Computed values

Q: What does LDA on rescaled PBEsol geometries give for the (553) surface of Co (Fm-3m) (unreconstructed, vicinal to (111)) (remark: not checked against measurements)?
A: The surface energy is 2.98 J/m².
Experiment gives Co (Fm-3m) a mean surface energy of 2.282 J/m² (high temperature, near melting point).

Task: estimate the r2SCAN on r2SCAN+rVV10 geometries result for a free-standing (011) slab of nonpolar orthorhombic (Pbcn) HfO₂ with 8 cation layers (indexing cell 4.9 Å × 5.7 Å × 5.2 Å, H₂O uptake of 2 per 38 Å² per side) (remark: the same calculation in r2SCAN+rVV10 missed its lab check).
Answer: surface energy (mean of both faces, relative to the crystal and free H2O at 0 K) 0.38 J/m² and binding energy per adsorbed H₂O relative to the pristine film (negative for favorable binding) -1.742 eV

Q: What does PBEsol on r2SCAN+rVV10 geometries give for an unsupported (100) nanosheet comprising 5 cationic layers of t-ZrO₂ (P42/nmc) (orientation given in the axes of a 3.6 × 3.6 × 5.2 Å cell, both faces clean) (remark: not checked against measurements; it may have no barrier to the lower form; only metastable)?
A: The surface energy (mean of both faces) is 1.51 J/m², the E − E(bulk monoclinic P21/c) is 785.8 meV per cation and the abs(E_vac(top face) − E_vac(bottom face)) is 0.00 eV.